[r2SCAN+rVV10] bare β-Ga2O3(010), reaction Ga(dmae)* + Hdmae(g) → Ga(dmae)2* + H* (on O) (dmae = 2-dimethylaminoethoxide) at a top Ga atom (originally bonded to 3 O), 1.37 nm² cell (remark: not checked against measurements; the surface is metastable, as it has a lower form): reaction energy of the ligand uptake step = -3.14 eV
[r²SCAN] interstitial F at the coincidence interface of B20 CoSi(001) with bcc Ta(110), most stable interstitial site, one solute atom per 1.15 nm², matched at 6:15 surface cells, rotated by 1°, Ta strained by 2.7% and -3.2% (remark: not checked against measurements; an idealized interface, with no sites tried inside the Ta; r2SCAN probably overstates its magnetism; may not be fully relaxed; the host has moments that may be an artifact; the interface was relaxed in a higher electronic state): E_seg relative to a bulk CoSi interstitial site (negative = bound) = -4.80 eV